Computed values

With r2SCAN with half a core hole, we obtain for an O atom (of a hydroxyl; neighbours Ga at 1.88 Å (which has 4 O), Zn at 2.09 Å (4 O), Zn at 2.12 Å (5 O); H at 0.976 Å; 0.98 Å from the defect) at interstitial H (charge +1; as a hydroxyl; nearest metals Ga at 2.3 Å, Zn at 2.6 Å, Zn at 2.7 Å, Ga at 2.9 Å and In at 3.1 Å) in low-density non-crystalline InGaZnO4 (mass density 5.53 g/cm³) (1 eV broadening, energy scale calibrated to ZnO's measured peak) (remark: not checked against measurements; a learned potential made the glass) a peak cross-section of the O K-edge absorption (the only peak) of 1.91 Mb.